Calculated properties

Calculations on a freestanding sheet of HgTeCl [P-1] (1L) with rVV10 yield a conduction-band effective mass of 0.26 m_e.
Calculations on Rb3AuI2 [I4/mmm] with DFT (r2SCAN) yield a conduction-band effective mass of 0.61 m_e.
Calculations on a sheet of SnPt2Se6 [P-31m] (2 layers) with r2SCAN+D3(BJ) yield a conduction-band effective mass of 1.00 m_e.
With DFT (PBEsol), we obtain for Zn4SiGe3O12 [Cm] a conduction-band effective mass of 0.34 m_e.
With DFT (LDA), we obtain for the copper cobalt iridium sulfide Cu2CoIrS4 [Pm] a conduction-band effective mass of 0.42 m_e.
With SCAN+rVV10, we obtain for SrMg5Se2S4 [C2] a conduction-band effective mass of 0.44 m_e.
With DFT (r2SCAN), we obtain for Rb2PbGe2Se4 [C2/m] a conduction-band effective mass of 0.32 m_e.
Calculations on a freestanding sheet of NaCN4H3O [Pmma] (2 monolayers) with MS1 (remark: doubtful) yield a conduction-band effective mass of 4.27 m_e.
Calculations on a sheet of MnC2O6 [R-3] (2 layers) with HISS yield a conduction-band effective mass of 6.44 m_e.
With DFT (r2SCAN), we obtain for the cadmium tin oxide CdSnO3 [P2_1/m] a conduction-band effective mass of 0.23 m_e.
Calculations on Mg4TeS3 [Amm2] with DFT (r2SCAN) yield a conduction-band effective mass of 0.28 m_e.
With TPSS, we obtain for Mo3TeSSe4 [Cm] (remark: doubtful) a conduction-band effective mass of 0.63 m_e.
Calculations on CaAgTeI [C2/m] with rev-vdW-DF2 yield a conduction-band effective mass of 0.25 m_e.
Calculations on In3GaP3Sb [Amm2] with hybrid DFT (HSE06) yield a conduction-band effective mass of 0.08 m_e.
With PBEsol+D3(BJ), we obtain for InSeF [C2/m] a conduction-band effective mass of 0.24 m_e.
With DFT (LDA), we obtain for KHI2 [I4/mcm] a conduction-band effective mass of 0.81 m_e.